Computed values

Q: What does HSE06 ΔSCF on r²SCAN geometries give for F at the C position neighboring Ti at the Si position in 4H-silicon carbide (space group P6_3mc, no. 186) (4H polytype, charge +3, on the C site with 4 Si at 1.88 to 1.90 Å and the Si site with 4 C at 1.88 to 1.89 Å, atom: C with 3 Si at 1.88 to 1.89 Å and 1 Ti at 1.96 Å, 2.0 Å from the defect) (remark: such values missed their lab check)?
A: The C 1s BE shift referenced to the same crystallographic site in the pristine host is 0.86 eV and the C 1s core-level shift with respect to the site-averaged pristine bulk value is 0.83 eV.

Task: estimate the PBEsol ΔSCF on r²SCAN+rVV10 geometries result for a C atom (in C2H5; bonded to 2 H and C, and to 3 Co of the surface) of the adsorbed product of the step ZnEt2 → ZnEt* + Et* on bare Co(0001) slab (coverage 1.19 × 10¹⁴ cm⁻²) (remark: not checked against measurements; the product may have lower forms).
Answer: C 1s core-level shift vs. C bonded to 3 H and C in gaseous DEZ (adsorbate-free surface work function added) -1.04 eV

Task: estimate the HSE06 ΔSCF result for a C atom (bonded to 4 Si at 1.94 to 1.96 Å; 1.2 Å from the defect's centre; 0.6 Å into the 4H-SiC from the interface at the C face (000-1) of 4H-SiC) at an O vacancy (charge 0; 0.6 Å into the amorphous SiO2 from the interface at the C face (000-1) of 4H-SiC) in a stack of nitrided SiO2 on the (0001) and (000-1) faces of 4H-SiC (remark: atoms' shifts narrowly missed their lab check; one small model of the interface; a lower structure may be missing).
Answer: C 1s BE shift vs. the same atom without the defect -1.27 eV

Q: What does HSE06 ΔSCF on r²SCAN+rVV10 geometries give for a C atom (in C9H21O3Ti; bonded to 3 H and C; one of 6 alike) of the adsorbed product of the step Si-H* + Ti(OiPr)4 → Si-Ti(OiPr)3* + iPrOH on Si0.5Ge0.5(100)-(2×1), with one H on each dimer atom (coverage 0.82 per nm²) (remark: not checked against measurements; one random arrangement of the alloy; the product may have lower forms)?
A: The core-level C 1s binding-energy shift (relative to C bonded to 3 H and C in gaseous Ti(OiPr)4) is -0.32 eV.

Q: What does r²SCAN ΔSCF on r²SCAN+rVV10 geometries give for a C atom (in a molecule with no bond to the surface; bonded to H, 2 C and Co; one of 5 alike) of intact adsorbed CoCp(CO)2 on OH-terminated amorphous SiO2 (4.1 OH nm⁻²) (coverage 0.69 × 10¹⁴ cm⁻²) (remark: not checked against measurements; one small patch, and a learned potential made the glass; the surface is metastable, as it has a lower form)?
A: The core-level C 1s binding-energy shift (relative to C bonded to H, 2 C and Co in gaseous CoCp(CO)2) is -0.61 eV and the initial-state part of the C 1s shift (relative to C bonded to H, 2 C and Co in gaseous CoCp(CO)2) is 0.15 eV.

Q: What does PBEsol ΔSCF on r²SCAN+rVV10 geometries give for a C atom (in C6H16N2Ti; bonded to 3 H and N; 2.3 Å above the adsorbate-free surface's top heavy atom) of the adsorbed product of the step O-H* + O-Ti(NEtMe)3* → (O)2Ti(NEtMe)2* + HNEtMe (earlier: Ti(NEtMe)4 binds at O-H and loses NEtMe as HNEtMe) on anatase TiO2(001) hydroxylated to 4.7 terminal OH groups/nm² (coverage 0.78 × 10¹⁴ cm⁻²) (remark: not checked against measurements; the real surface's full reconstruction is left out; the product may have lower forms)?
A: The core-level C 1s binding-energy shift (relative to C bonded to 3 H and N in gaseous Ti(NEtMe)4, a mean over 4 such atoms) is 0.29 eV.

Task: estimate the r²SCAN ΔSCF on r²SCAN+rVV10 geometries result for a C atom (bonded to 2 H and 2 C; one of 2 alike) of intact adsorbed (1,3-cyclohexadiene)(methylcyclopentadienyl)iridium on bare Cu(111) (coverage 0.67 per nm²) (remark: not checked against measurements; partly dissociated, with a bond stretched by over 18%; a charge-transfer final state, so the main line may lie higher).
Answer: core-level C 1s binding-energy shift (relative to C bonded to 2 H and 2 C in gaseous Ir(MeCp)(chd), after adding the adsorbate-free surface's work function) 0.09 eV and final-state (screening) part of the C 1s shift (relative to C bonded to 2 H and 2 C in gaseous Ir(MeCp)(chd), after adding the adsorbate-free surface's work function) -1.63 eV

Task: estimate the RPBE ΔSCF on r²SCAN+rVV10 geometries result for a C atom (in C14H17Ru; bonded to H, 2 C and Ru; one of 5 alike) of the adsorbed product of the step Ru(EtCp)2 → C14H17Ru* + H* (Ru(EtCp)2 dissociates at a C-H bond of an ethyl's CH3) on bare Ru(0001) (coverage 0.99 per nm²) (remark: not checked against measurements; the product may have lower forms; the hole is probably overscreened in this small cell; a charge-transfer final state, so the main line may lie higher).
Answer: core-level C 1s binding-energy shift (relative to C bonded to H, 2 C and Ru in gaseous Ru(EtCp)2, the lower in binding energy of 2 such, after adding the adsorbate-free surface's work function) 0.47 eV

Q: What does PBEsol ΔSCF on r²SCAN+rVV10 geometries give for a C atom (in C8H26N4Zr; bonded to 3 H and N; one of 8 alike) of reacted Zr(NMe2)4 (turned into C8H26N4Zr (with H2 from the slab, on O)) on monoclinic HfO2(001) hydroxylated to 7.6 bridged OH groups/nm² (coverage 0.95 × 10¹⁴ cm⁻²) (remark: not checked against measurements; other products may be lower)?
A: The C 1s core-level binding-energy shift relative to C bonded to 3 H and N in gaseous Zr(NMe2)4, averaged over 8 such atoms is 0.31 eV.

Task: estimate the HSE06 ΔSCF on r²SCAN+rVV10 geometries result for a C atom (bonded to H, 2 C and N; one of 2 alike) of intact adsorbed SiH3(NiPr2) on clean (10-10) surface of AlN (coverage 1.08 × 10¹⁴ cm⁻²) (remark: not checked against measurements; at best metastable, as a reacted form is lower).
Answer: core-level C 1s binding-energy shift (relative to C bonded to H, N and 2 C in gaseous SiH3(NiPr2)) 0.06 eV

Task: estimate the CCSD(T) with a fixed core hole on r²SCAN+rVV10 geometries result for a C atom (bonded to 3 H and C) of gaseous butanal (isolated molecular species).
Answer: C 1s XPS peak shift in binding energy, referenced to C with 4 bonded H neighbours in CH4 vapour -0.07 eV

Task: estimate the r²SCAN ΔSCF on r²SCAN+rVV10 geometries result for a C atom (in C6H18HfN3; bonded to 3 H and N; C-N 1.47 Å) of the adsorbed product of the step O-H* + Hf(NMe2)4 → O-Hf(NMe2)3* + HNMe2 on amorphous InGaZnO4 with 6.9 OH per nm² (coverage 0.86 per nm²) (remark: not checked against measurements; one small patch, and a learned potential made the glass; the surface is metastable, as it has a lower form; the product may have lower forms).
Answer: core-level C 1s binding-energy shift relative to C bonded to 3 H and N in gaseous Hf(NMe2)4, a mean over 8 such atoms -0.14 eV, initial-state contribution to the C 1s core-level binding-energy shift relative to C bonded to 3 H and N in gaseous Hf(NMe2)4, averaged over 8 such atoms 0.76 eV and ΔBE_final(C 1s) vs. gas-phase TDMAHf, C with 3 H and N neighbours, mean over 8 such atoms -0.90 eV